{"formula": "c-Si", "case": "interstitial Ta atom, spin-polarized, total moment 2 μB at charge state +1 and 1 μB at charge state 0", "xc": "HSE06 + one-dimensional multiphonon theory", "remark": "the spin is unsure; from an extrapolated curve; other routes probably dominate; such values missed their lab check badly, and real capture can be far faster", "direct multiphonon capture cross-section at 450 K (hole capture at charge 0) [cm²]": 9e-23, "direct multiphonon capture coefficient at 300 K (hole capture at charge 0) [cm³/s]": 4.2e-17, "activation energy of the capture cross-section near 300 K (hole capture at charge 0) [eV]": 0.21}